First-principles data

LAK on r2SCAN geometries gives a Zn atom (neighbours O at 1.85, 1.88 and 1.89 Å; nearest metal Zn at 2.73 Å; 2.55 Å from the defect) at an O vacancy holding two H (charge +1; as H2; the missing O was bonded to 1 Ga and 2 Zn; nearest metals Ga at 1.8 Å, Zn at 2.6 Å, Zn at 2.8 Å, In at 3.1 Å and Ga at 3.7 Å) in low-density amorphous InGaZnO4 (4.75 g/cm³) (remark: a learned potential made the glass; the structure isn't a minimum in HSE06; this form is never the stable one in HSE06) an atomic s spin population ρ_s in the PAW sphere of -0.002 electrons, an α minus β p-electron population in the atom's PAW sphere of 0.002 electrons and a d-projected spin population within the atomic PAW sphere of 0.009 electrons.